Calculated properties

clean (100) surface of TiN, N atom (in C12H29N3Ta; bonded to C and Ta, and to Ti of the surface) of the adsorbed product of the step Ta(NtBu)(NEt2)3 → Ta(NtBu)(NEt2)2* + NEt2*, coverage 0.86 per nm² / PBEsol ΔSCF on r2SCAN+rVV10 geometries (remark: its lab check passed, but had no case like this; the product may have lower forms; the hole is probably overscreened in this small cell) / core-level N 1s binding energy (from the Fermi level, calibrated to one measured line): 397.62 eV / core-level N 1s binding-energy shift (relative to the substrate's own line): 0.19 eV
Si(100)-(2×1), with one H on each dimer atom, N atom (in C5H12CuNO; bonded to 3 C and Cu) of the adsorbed product of the step Si-H* + Cu(dmap)2 → Si-Cu(dmap)* + Hdmap (dmap = 1-dimethylamino-2-propoxo), coverage 0.85 per nm² / HSE06 ΔSCF on r2SCAN+rVV10 geometries (remark: its lab check passed, but had no case like this; the product may have lower forms) / core-level N 1s binding energy (from the vacuum level of the adsorbate-free surface, calibrated to one measured line): 404.67 eV
bare, unpassivated (101) surface of the anatase polymorph of TiO2, N atom (bonded to H and 2 C, and to Ti of the surface) of intact adsorbed HNMe2, coverage 0.86 per nm² / HSE06 ΔSCF on r2SCAN+rVV10 geometries / core-level N 1s binding energy (from the vacuum level of the adsorbate-free surface, calibrated to one measured line): 405.53 eV
non-crystalline SiO2 carrying 4.1 fluorine atoms per nm² of surface, N atom (bonded to H, C and N) of intact adsorbed 1,2,4-triazole, coverage 0.69 per nm² / PBEsol ΔSCF on r2SCAN+rVV10 geometries (remark: its lab check passed, but had no case like this; one small patch, and a learned potential made the glass; the surface is metastable, as it has a lower form) / core-level N 1s binding energy (from the vacuum level of the adsorbate-free surface, calibrated to one measured line): 408.50 eV
clean (10-10) surface of GaN, surface N atom (bonded to 3 Ga, and to Si of the adsorbate; level with the adsorbate-free surface's top heavy atom) beside intact adsorbed SiF4, coverage 1.01 per nm² / HSE06 ΔSCF on r2SCAN+rVV10 geometries (remark: its lab check passed, but had no case like this; partly dissociated, with a bond stretched by over 18%) / core-level N 1s binding energy (from the vacuum level of the adsorbate-free surface, calibrated to one measured line): 402.48 eV / core-level N 1s binding-energy shift (relative to the substrate's own line): 0.69 eV
bare (010)-oriented β-Ga2O3 surface, N atom (bonded to 2 C and Si, and to Ga of the surface) of intact adsorbed SiMe3(NMe2), coverage 0.73 per nm² / r2SCAN ΔSCF on r2SCAN+rVV10 geometries (remark: its lab check passed, but had no case like this; the surface is metastable, as it has a lower form) / core-level N 1s binding energy (from the vacuum level of the adsorbate-free surface, calibrated to one measured line): 405.59 eV
fluorinated monoclinic HfO2(-111), with 18.3 F per nm², N atom (bonded to 2 C and Ta; N-C 1.45 to 1.46 Å, N-Ta 1.94 Å; one of 2 alike) of intact adsorbed Ta(NMe2)5, coverage 0.76 per nm² / PBEsol ΔSCF on r2SCAN+rVV10 geometries (remark: its lab check passed, but had no case like this; the surface is metastable, as it has a lower form; a bond of the surface opens) / core-level N 1s binding energy (from the vacuum level of the adsorbate-free surface, calibrated to one measured line): 406.55 eV
bare Ti(0001) surface, N atom (in C5H14NSi; bonded to 2 C and Si, and to Ti of the surface) of reacted SiMe3(NMe2) (split into C5H14NSi (on Ti) and H (on Ti)), coverage 0.84 per nm² / PBEsol ΔSCF on r2SCAN+rVV10 geometries (remark: its lab check passed, but had no case like this; other products may be lower) / core-level N 1s binding energy (from the Fermi level, calibrated to one measured line): 399.55 eV
bare β-Si3N4(0001), N atom (bonded to N and O) of intact adsorbed N2O, coverage 0.67 per nm² / r2SCAN ΔSCF on r2SCAN+rVV10 geometries (remark: its lab check passed, but had no case like this; the surface is metastable, as it has a lower form; less sure, as electrons probably drifted into a level that the hole pulls down) / core-level N 1s binding energy (from the vacuum level of the adsorbate-free surface, calibrated to one measured line): 406.57 eV / core-level N 1s binding-energy shift (relative to the substrate's own line): 3.93 eV / final-state (screening) part of the N 1s shift (relative to the substrate's own line): -0.26 eV
clean (110) surface of In0.5Ga0.5As, N atom (bonded to 3 H, and to Ga of the surface) of intact adsorbed NH3, coverage 0.69 per nm² / PBEsol ΔSCF on r2SCAN+rVV10 geometries (remark: its lab check passed, but had no case like this; the alloy is an ordered stand-in) / core-level N 1s binding energy (from the vacuum level of the adsorbate-free surface, calibrated to one measured line): 405.18 eV
bare Pt(111) surface, N atom (in C6H18N3Si; bonded to 2 C and Si) of reacted SiH(NMe2)3 (split into C6H18N3Si (on Pt) and H (on Pt)), coverage 0.94 per nm² / PBEsol ΔSCF on r2SCAN+rVV10 geometries (remark: its lab check passed, but had no case like this; other products may be lower; the hole is probably overscreened in this small cell) / core-level N 1s binding energy (from the Fermi level, calibrated to one measured line): 398.52 eV
clean Ge(100)-p(2×2) surface with asymmetric dimers, N atom (bonded to H and 2 C, and to Ge of the surface) of intact adsorbed HNMe2, coverage 0.78 per nm² / r2SCAN ΔSCF on r2SCAN+rVV10 geometries / core-level N 1s binding energy (from the vacuum level of the adsorbate-free surface, calibrated to one measured line): 405.68 eV
bare AlN(10-10), surface N atom (bonded to 3 Al, and to Hf of the adsorbate; 0.2 Å above the adsorbate-free surface's top heavy atom; one of 2 alike) beside reacted HfCp(NMe2)3 (split into C9H17HfN2 (on Al and N) and C2H6N (on Al)), coverage 0.59 per nm² / PBEsol ΔSCF on r2SCAN+rVV10 geometries (remark: its lab check passed, but had no case like this; other products may be lower) / core-level N 1s binding energy (from the vacuum level of the adsorbate-free surface, calibrated to one measured line): 401.34 eV / core-level N 1s binding-energy shift (relative to the substrate's own line): -0.01 eV
distorted form of the adsorbate-free c-TaN(100) surface, N atom (in C6H18N3Sn; bonded to 2 C and Sn, and to Ta of the surface; one of 2 alike) of reacted Sn(NMe2)4 (split into C6H18N3Sn (on Ta) and C2H6N (on Ta)), coverage 0.65 per nm² / PBEsol ΔSCF on r2SCAN+rVV10 geometries (remark: its lab check passed, but had no case like this; the thin slab distorts; the surface is metastable, as it has a lower form; the slab is probably too thin, so it may be 0.4 eV off; other products may be lower) / core-level N 1s binding energy (from the Fermi level, calibrated to one measured line): 399.25 eV / core-level N 1s binding-energy shift (relative to the substrate's own line): 0.61 eV
bare Mo(110) surface, N atom (bonded to 2 C and Ta, and to Mo of the surface; one of 2 alike) of intact adsorbed Ta(NtBu)(NEt2)3, coverage 0.65 per nm² / RPBE ΔSCF on r2SCAN+rVV10 geometries (remark: its lab check passed, but had no case like this) / core-level N 1s binding energy (from the Fermi level, calibrated to one measured line): 398.25 eV
hydroxyl-covered wurtzite-type ZnO(0001) bearing 5.6 bridge-bonded OH groups per square nanometer, N atom (in H3N2; bonded to 2 H and N, and to Zn of the surface; donating an H bond to O) of the adsorbed product of the step OH* + N2H4 → NHNH2* + H2O, coverage 0.92 per nm² / HSE06 ΔSCF on r2SCAN+rVV10 geometries (remark: the slab has an unscreened polarization field; the slab's own field lowers the top's lines by roughly 0.2 eV against the substrate's; the product may have lower forms) / core-level N 1s binding energy (from the vacuum level of the adsorbate-free surface, calibrated to one measured line): 403.42 eV
bare Al(111), N atom (bonded to O and N) of intact adsorbed N2O, coverage 0.91 per nm² / PBEsol ΔSCF on r2SCAN+rVV10 geometries (remark: its lab check passed, but had no case like this; at best metastable, as a reacted form is lower) / core-level N 1s binding energy (from the Fermi level, calibrated to one measured line): 398.91 eV
Ru(0001) slab with an ordered (2×2) overlayer of O adatoms in threefold hcp positions (¼ monolayer), N atom (bonded to 2 C and Hf, and to Ru of the surface; one of 2 alike) of intact adsorbed Hf(NEtMe)4, coverage 0.57 per nm² / r2SCAN ΔSCF on r2SCAN+rVV10 geometries (remark: its lab check passed, but had no case like this) / core-level N 1s binding energy (from the Fermi level, calibrated to one measured line): 397.92 eV
clean C54-TiSi2(001), N atom (bonded to 2 C and Zr, and to Ti of the surface; one of 3 alike) of intact adsorbed ZrCp(NMe2)3, coverage 0.64 per nm² / RPBE ΔSCF on r2SCAN+rVV10 geometries (remark: its lab check passed, but had no case like this; the thin slab distorts; the surface is metastable, as it has a lower form; at best metastable, as a reacted form is lower) / core-level N 1s binding energy (from the Fermi level, calibrated to one measured line): 398.77 eV
hydroxylated monoclinic ZrO2 (-111) facet with 4.5 μ-OH groups per nm², N atom (bonded to 2 C and Zr, and to Zr of the surface; one of 2 alike) of intact adsorbed Zr(NEtMe)4, coverage 0.75 per nm² / HSE06 ΔSCF on r2SCAN+rVV10 geometries (remark: its lab check passed, but had no case like this; a bond of the surface opens) / core-level N 1s binding energy (from the vacuum level of the adsorbate-free surface, calibrated to one measured line): 402.26 eV
clean CoSi2(111) surface with Si–Co–Si trilayer termination, N atom (bonded to 2 C and Al, and to Si of the surface; one of 2 alike) of intact adsorbed Al(NMe2)3, coverage 0.91 per nm² / RPBE ΔSCF on r2SCAN+rVV10 geometries (remark: its lab check passed, but had no case like this) / core-level N 1s binding energy (from the Fermi level, calibrated to one measured line): 399.00 eV
hydroxylated (0001) surface of hexagonal La2O3 with 10.0 OH groups per nm², N atom (bonded to 2 C, and to La of the surface) of intact adsorbed pyridine, coverage 0.83 per nm² / PBEsol ΔSCF on r2SCAN+rVV10 geometries (remark: its lab check passed, but had no case like this; one of several forms of this termination; the surface is metastable, as it has a lower form; a little less sure, as it converged slowly) / core-level N 1s binding energy (from the vacuum level of the adsorbate-free surface, calibrated to one measured line): 403.78 eV
hydroxylated α-Al2O3(0001), with 15.3 bridging OH per nm², N atom (in a molecule with no bond to the surface; bonded to 2 C and W; one of 2 alike) of intact adsorbed W(NtBu)2(NMe2)2, coverage 0.73 per nm² / r2SCAN ΔSCF on r2SCAN+rVV10 geometries (remark: its lab check passed, but had no case like this) / core-level N 1s binding energy (from the vacuum level of the adsorbate-free surface, calibrated to one measured line): 402.63 eV